Simulation summary

When the elementary step H2* → 2H* on Rh(111) in the presence of 2.5 acac* per nm² (1.57 nm² cell, acac: acetylacetonate) is calculated with harmonic transition-state theory on optB88-vdW//rev-vdW-DF2 (remark: the same calculation in rev-vdW-DF2 missed its lab check on clean surfaces' barriers), the log10(k1/s⁻¹), forward step, T = 200 °C is 12.9, the log10(k1/s⁻¹), forward step, T = 300 °C is 13.0, the log10(k1/s⁻¹), forward step, T = 400 °C is 13.1, the log10 of the reverse rate constant in s⁻¹ at 300 °C, per site at unit coverages is 12.5 and the log10 of the reactive sticking coefficient at 300 °C, neglecting site blocking by the layer is -0.1.
We ran r2SCAN on an O atom (bonded to 2 In and 2 Zn; 2.94 Å from the defect) at an O vacancy (charge 0; the missing O was bonded to 1 In, 1 Ga and 1 Zn; nearest metals In at 1.8 Å, Zn at 1.9 Å, Ga at 2.3 Å, In at 2.9 Å and In at 3.5 Å) in amorphous InGaZnO4 (remark: not checked against measurements; a learned potential made the glass; with the core hole its sign may differ) and found that its initial-state oxygen 1s core-electron binding energy minus its mean value in the film without defects is -0.46 eV and its initial-state O 1s core-level shift (CLS) from the same atom's binding energy in the pristine structure is 0.01 eV.
When one impact of a neutral 25 eV Ar atom on (100) surface of silicon, initially bare with p(2×2) buckled dimers, after addition of 10.2 chlorine atoms per square nanometer (incident along the normal, on a line that passes 1.95 Å from Cl 1.1 Å below the top and 1.75 Å from Si 4.3 Å below the top, slab at 0 K) is calculated with r2SCAN (remark: not checked against measurements; a longer run might end differently; one trajectory, not a mean), the net energy change of the relaxed slab plus any departed species at rest, relative to the pristine slab and the free projectile is 0.79 eV.
We ran r2SCAN on a free-standing [10-10] nanowire (d = 0.94 nm) of Ru (P63/mmc) (24 atoms per unit cell) (remark: magnetic here, unlike the bulk, perhaps spuriously) and found that its mean relative bond-length change Δd/d0 on relaxing the ideal bulk-truncated structure is -2.0 % and its maximum internuclear distance across the wire is 8.1 Å.
When the reaction [C6H5S]* + Mo(CO)6 → [C6H5S]Mo(CO)5* + CO at a full inhibitor layer of benzenethiol (bound by PhSH + OH* → C6H5S* + H2O; 2.7 per nm²) on amorphous Al2O3 with 7.2 OH/nm² (1.11 nm² periodic slab, gas held at 10 Pa) is calculated with transition-state theory on r²SCAN+rVV10 (remark: not checked against measurements; from a constrained structure, not a true saddle; one patch of a glass that a learned potential made; the slab has a lower form; with estimated vibrations), the log10 of the net rate per site in s⁻¹ at 150 °C, ignoring competing reactions is -7.2, the log10 of the net rate per site in s⁻¹ at 250 °C, ignoring competing reactions is -5.9 and the log10 of the net rate per site in s⁻¹ at 350 °C, ignoring competing reactions is -5.0.
We ran scalar-relativistic r²SCAN on an isolated neutral Ti–Mo atom pair (minimum-energy electronic state among those found) and found that its highest occupied molecular orbital energy at a separation of 0.25 Å is -5.66 eV, its highest occupied molecular orbital energy at a separation of 0.3 Å is -5.50 eV, its highest occupied molecular orbital energy at a separation of 0.35 Å is -4.54 eV, its highest occupied molecular orbital energy at a separation of 0.4 Å is -5.04 eV, its highest occupied molecular orbital energy at a separation of 0.45 Å is -4.18 eV and its highest occupied molecular orbital energy at a separation of 0.5 Å is -3.68 eV.
We ran r²SCAN+rVV10 on the reaction O-H* + MoOCl4 → O-MoOCl3* + HCl on Cu2O(100) with 5.6 bridging OH/nm² (model of native copper oxide) (cell footprint 1.43 nm²) (remark: not checked against measurements) and found that its final-state energy with products adsorbed, relative to reactants at infinite separation is -2.27 eV, its reaction energy to the fully separated products, referenced to the separated reactants is -1.97 eV and its byproduct desorption energy, E_des is 0.30 eV.
We ran PBE0-D3(BJ)//ωB97X-D3(BJ) on the gas-phase dissociative electron attachment e⁻ + Al(iPr)Cl2 → Al(iPr)Cl⁻ + Cl (remark: not checked against measurements) and found that its Eth (thermochemical, 0 K) is 3.48 eV.
When gaseous Rh(hfac)(C2H4)⁻ (doublet, anion of: (ethylene)(hexafluoroacetylacetonato)rhodium) is calculated with ωB97X-D3(BJ), the ZPVE is 3.241 eV.
When the aqueous cleavage of the Si-Ge bond of Si(GeH3)(OH)2-GeH3 (a cluster model of SiGe) by HF with HCl (3 further explicit waters, etchant at 1 mol/L, its parts already together, an alternative to the lowest path found, associative path) is calculated with r²SCAN-D4/SMD//B3LYP-D4 (remark: this method missed its lab check; ωB97M-V's barriers for Ge and SiGe are far above those from measured etch rates), the Gibbs free energy barrier at 25 °C (largest rise from the reactants or any preceding minimum) is 79.2 kJ/mol.
We ran HSE06 on Pca2_1 HfO2:(Y,Gd) with 6.25% Y and 6.25% Gd on the cation sublattice and 3.12% charge-compensating V_O on the O sublattice (stress-free, Hf28Y2Gd2O62 SQS supercell, one configuration) (remark: not checked against measurements) and found that its average ion-clamped dielectric constant ε∞ is 4.30.
We ran LC-ωPBE-D3(BJ)/SMD//B3LYP-D4 on Si–Ge bond cleavage in SiH2(GeH3)-GeH3 (a cluster model of SiGe) by HF in aqueous solution (3 additional explicit H₂O, etchant at 1 mol L⁻¹, alternative pathway (associative) rather than the lowest found) (remark: this method missed its lab check; ωB97M-V's barriers for Ge and SiGe are far above those from measured etch rates) and found that its Gibbs free energy barrier at 25 °C (largest rise from the reactants or any preceding minimum) is 111.9 kJ/mol.